| Formula | Symmetry | Functional | Result |
|---|---|---|---|
| MnFe4Co4Ni | P4mm | DFT (PBEsol) | reflectance at 589 nm 67.29 %; refractive index at 589 nm 3.128; extinction coefficient at 589 nm 4.605; refractive index at 193 nm 1.184; extinction coefficient at 193 nm 1.880 |
| Hg6STe5 | P3m1 | r2SCAN meta-GGA | volume 34.0 Å³ per atom |